Simulation summary

crystal & symmetry & case & functional & result \\
\hline
KAuCl2 & C2/m & (100) surface, 8.1 Å film & HISS+SOC & theoretical min. direct gap 5.685 eV \\
WMo & Fd-3m & (111) surface, 10.9 Å film & TM & density of states N(E) averaged over approximately E$_F$ ± 0.2 eV 0.456 states/eV per atom \\